Within DD-RSH-CAM, substitutional As on the Se site in wurtzite CdSe (remark: this method missed its lab check on levels) is found to have a zero-phonon line (ZPL) for electron capture at q = 0 of 1.21 eV.

Within DD-RSH-CAM, Cr at an interstitial site in monoclinic HfO₂ (space group P2₁/c, monoclinic) (remark: a lower state may be missing; this method missed its lab check on levels) is found to have a zero-phonon line (ZPL) for electron capture at q = +3 of 4.17 eV, a lattice relaxation energy for electron capture by the +3 charge state of 1.68 eV, an avg. phonon energy (e⁻ capture at q = +3) of 61 meV, a lower limit of the Huang-Rhys parameter for electron capture at q = +3 of 27.4, a classical energy barrier to non-radiative electron capture by the defect in charge state +3 of 0.92 eV and a PL peak position for radiative electron capture by the +3 charge state of 2.49 eV.

Within r²SCAN with HSE06 band edges, substitutional Zn on the C site in 4H-SiC (Wyckoff 2b site, 4-fold coordinated by Si, mean neighbour distance 1.88 Å) is found to have a zero-phonon line for hole capture in charge state 0 of 1.72 eV, a reorganisation energy λ for hole capture by a centre of charge 0 of 0.34 eV, a mean phonon energy Eph for capture of a hole by the 0 charge state of 79 meV, a S (Huang–Rhys, lower bound) for h⁺ capture at q = 0 of 4.4, a classical nonradiative hole-trapping barrier (defect charge 0 before capture) of 1.38 eV and a full width at half maximum of the emission band at 300 K for hole capture at charge 0 of 0.41 eV.

Within r²SCAN with HSE06 band edges, substitutional Ce on the Si site in β-Si₃N₄ (remark: not checked against measurements) is found to have a zero-phonon line for hole capture in charge state -1 of 3.35 eV, a reorganisation energy λ for hole capture by a centre of charge -1 of 0.61 eV, a mean phonon energy Eph for capture of a hole by the -1 charge state of 104 meV, a S (Huang–Rhys, lower bound) for h⁺ capture at q = -1 of 5.8, a classical nonradiative hole-trapping barrier (defect charge -1 before capture) of 3.10 eV and a full width at half maximum of the emission band at 300 K for hole capture at charge -1 of 0.60 eV.

C at an interstitial site in BN (space group F4̄3m, cubic) was studied in DD-RSH-CAM (remark: a lower state may be missing; this method missed its lab check on levels), where its zero-phonon line (ZPL) for electron capture at q = +1 equals 3.60 eV, its lattice relaxation energy for electron capture by the +1 charge state equals 0.63 eV, its avg. phonon energy (e⁻ capture at q = +1) equals 148 meV, its lower limit of the Huang-Rhys parameter for electron capture at q = +1 equals 4.2, its classical energy barrier to non-radiative electron capture by the defect in charge state +1 equals 3.51 eV and its PL peak position for radiative electron capture by the +1 charge state equals 2.97 eV.

Within r²SCAN with HSE06 band edges, W at an interstitial site in hafnium zirconium oxide HfZrO₄ (space group Cmmm, orthorhombic) (remark: a lower state may be missing; an unsure finite-size correction) is found to have a zero-phonon line for hole capture in charge state +3 of 2.80 eV, a reorganisation energy λ for hole capture by a centre of charge +3 of 1.01 eV, a mean phonon energy Eph for capture of a hole by the +3 charge state of 64 meV, a S (Huang–Rhys, lower bound) for h⁺ capture at q = +3 of 15.7, a classical nonradiative hole-trapping barrier (defect charge +3 before capture) of 0.79 eV and a full width at half maximum of the emission band at 300 K for hole capture at charge +3 of 0.65 eV.

Within HSE06, substitutional As on the Ga site in zinc-blende GaSb (remark: an unsure finite-size correction) is found to have a zero-phonon line for hole capture in charge state 0 of 0.44 eV, a reorganisation energy λ for hole capture by a centre of charge 0 of 0.12 eV, a mean phonon energy Eph for capture of a hole by the 0 charge state of 19 meV, a S (Huang–Rhys, lower bound) for h⁺ capture at q = 0 of 6.3, a classical nonradiative hole-trapping barrier (defect charge 0 before capture) of 0.21 eV and a peak emission energy Eem for hole capture at charge 0 (if radiative) of 0.32 eV.

Within HSE06, Cr on Zn's site in wurtzite ZnO (space group P63mc) (remark: this method missed its lab check on levels) is found to have a zero-phonon line for hole capture in charge state +1 of 1.49 eV, a reorganisation energy λ for hole capture by a centre of charge +1 of 1.18 eV, a mean phonon energy Eph for capture of a hole by the +1 charge state of 68 meV, a S (Huang–Rhys, lower bound) for h⁺ capture at q = +1 of 17.3 and a classical nonradiative hole-trapping barrier (defect charge +1 before capture) of 0.02 eV.

Within DD-RSH-CAM, Re on In's site in zinc-blende InP (space group F-43m) is found to have a zero-phonon line (ZPL) for electron capture at q = +1 of 0.89 eV, a lattice relaxation energy for electron capture by the +1 charge state of 0.11 eV, a PL peak position for radiative electron capture by the +1 charge state of 0.78 eV and a free-to-bound emission linewidth at 300 K (electron capture in charge state +1) of 0.17 eV.

Ba on Mg's site in MgO (space group Fm-3m) was studied in DD-RSH-CAM, where its zero-phonon line (ZPL) for electron capture at q = +1 equals 6.79 eV, its lattice relaxation energy for electron capture by the +1 charge state equals 1.23 eV, its avg. phonon energy (e⁻ capture at q = +1) equals 73 meV, its lower limit of the Huang-Rhys parameter for electron capture at q = +1 equals 16.8, its classical energy barrier to non-radiative electron capture by the defect in charge state +1 equals 6.31 eV and its PL peak position for radiative electron capture by the +1 charge state equals 5.56 eV.

Substitutional Zr on the W site in tungstenite (WS₂) (space group P6₃/mmc, hexagonal) was studied in HSE06, where its zero-phonon line (ZPL) for electron capture at q = -1 equals 0.83 eV, its lattice relaxation energy for electron capture by the -1 charge state equals 0.02 eV, its PL peak position for radiative electron capture by the -1 charge state equals 0.81 eV and its free-to-bound emission linewidth at 300 K (electron capture in charge state -1) equals 0.08 eV.

Ir on C's site in C (space group Fd-3m) was studied in HSE06, where its zero-phonon line for hole capture in charge state 0 equals 3.19 eV, its reorganisation energy λ for hole capture by a centre of charge 0 equals 0.31 eV, its mean phonon energy Eph for capture of a hole by the 0 charge state equals 95 meV, its S (Huang–Rhys, lower bound) for h⁺ capture at q = 0 equals 3.2, its classical nonradiative hole-trapping barrier (defect charge 0 before capture) equals 6.76 eV and its peak emission energy Eem for hole capture at charge 0 (if radiative) equals 2.88 eV.

Within HSE06, N on Se's site in alpha-GeSe (space group Pnma) (remark: not converged with the cell's size; a charge may not be stable; not checked against measurements) is found to have a zero-phonon line (ZPL) for electron capture at q = 0 of 1.20 eV, a lattice relaxation energy for electron capture by the 0 charge state of 0.38 eV, an avg. phonon energy (e⁻ capture at q = 0) of 34 meV, a lower limit of the Huang-Rhys parameter for electron capture at q = 0 of 11.0, a classical energy barrier to non-radiative electron capture by the defect in charge state 0 of 0.45 eV and a PL peak position for radiative electron capture by the 0 charge state of 0.82 eV.

Within HSE06, Ni at an interstitial site in rutile SnO₂ (remark: a lower state may be missing; this method missed its lab check on levels) is found to have a zero-phonon line (ZPL) for electron capture at q = +3 of 2.46 eV, a lattice relaxation energy for electron capture by the +3 charge state of 1.08 eV, an avg. phonon energy (e⁻ capture at q = +3) of 76 meV, a lower limit of the Huang-Rhys parameter for electron capture at q = +3 of 14.3, a classical energy barrier to non-radiative electron capture by the defect in charge state +3 of 0.45 eV and a PL peak position for radiative electron capture by the +3 charge state of 1.39 eV.

Substitutional Sr on the Si site in GeSi₃ (space group P4̄m2, tetragonal) (ordered alloy, 2g site coordinated by 2 Si and 2 Ge, mean distance 2.38 Å) was studied in DD-RSH-CAM (remark: may be too deep; a charge may not be stable; this method missed its lab check on levels), where its zero-phonon line for hole capture in charge state -1 equals 0.63 eV, its reorganisation energy λ for hole capture by a centre of charge -1 equals 0.05 eV, its peak emission energy Eem for hole capture at charge -1 (if radiative) equals 0.58 eV and its full width at half maximum of the emission band at 300 K for hole capture at charge -1 equals 0.12 eV.

Within HSE06, substitutional Mg on the Ga site in gallium aluminum nitride GaAl₇N₈ (space group Cm, monoclinic) (alloy with ordered site occupancies) (remark: not checked against measurements) is found to have a zero-phonon line (ZPL) for electron capture at q = 0 of 4.59 eV, a lattice relaxation energy for electron capture by the 0 charge state of 0.69 eV, an avg. phonon energy (e⁻ capture at q = 0) of 75 meV, a lower limit of the Huang-Rhys parameter for electron capture at q = 0 of 9.2, a classical energy barrier to non-radiative electron capture by the defect in charge state 0 of 5.52 eV and a PL peak position for radiative electron capture by the 0 charge state of 3.90 eV.